First-principles data

Ba8Bi3Pt3 (R3, No. 146); r²SCAN+rVV10; total magnetic moment per atom: 0.0 μB per atom
CuHf2Nb3Si3 (Pnma, No. 62); r2SCAN; total magnetic moment per atom: 0.0 μB per atom
NSb3Th (P21/m, No. 11); LDA; total magnetic moment per atom: 0.0 μB per atom
Y5Ge6 (Cmmm); r2SCAN; total magnetic moment per atom: 0.0 μB per atom
Ac2TiO5 (Pnma); r2SCAN; total magnetic moment per atom: 0.0 μB per atom
HfTaCN (P63mc); r2SCAN; total magnetic moment per atom: 0.0 μB per atom
CdF3K (Pnma, No. 62); r²SCAN+rVV10; total magnetic moment per atom: 0.0 μB per atom
MgRbSb (P63/mmc, No. 194); r2SCAN; total magnetic moment per atom: 0.0 μB per atom
Al2C4Cd2Ti7 (P-3m1, No. 164); r²SCAN+rVV10; total magnetic moment per atom: 0.0 μB per atom
Cr11O24V4 (R3, No. 146); HSE06; total magnetic moment per atom: 0.1 μB per atom
BiLiMoO6Sr (Pna21, No. 33); r2SCAN; total magnetic moment per atom: 0.0 μB per atom
MnRh2SbZn (P3m1, No. 156); r2SCAN (remark: the magnetic order is undecided); total magnetic moment per atom: 0.8 μB per atom
Cu3Au-type Ni3Sn; r2SCAN; total magnetic moment per atom: 0.0 μB per atom
Ac2O4SiTe (Pbcm, No. 57); r²SCAN+rVV10; total magnetic moment per atom: 0.0 μB per atom
AlBe3CuO5 (R-3m, No. 166); r²SCAN+U; total magnetic moment per atom: 0.0 μB per atom
AlLaLiMgN3 (C2/m, No. 12); HSE06; total magnetic moment per atom: 0.0 μB per atom
Al2FeGaMn2 (Pmmm, No. 47); r2SCAN; total magnetic moment per atom: 0.0 μB per atom
Fe4B3 (Immm); r2SCAN; total magnetic moment per atom: 1.0 μB per atom
Fe3Nb3Si2 (R-3m, No. 166); r2SCAN; total magnetic moment per atom: 0.0 μB per atom
MnN2Ti (P4/mmm, No. 123); r2SCAN; total magnetic moment per atom: 0.0 μB per atom
Cu5In2O10Sc3 (C2221, No. 20); r2SCAN; total magnetic moment per atom: 0.0 μB per atom
AuBa3F48P8 (Fmm2, No. 42); r2SCAN (remark: the magnetic order is undecided); total magnetic moment per atom: 0.0 μB per atom
NSr2 (P63mc, No. 186); r²SCAN+rVV10; total magnetic moment per atom: 0.0 μB per atom
CeRb2S3 (C2/m, No. 12); r²SCAN+rVV10; total magnetic moment per atom: 0.0 μB per atom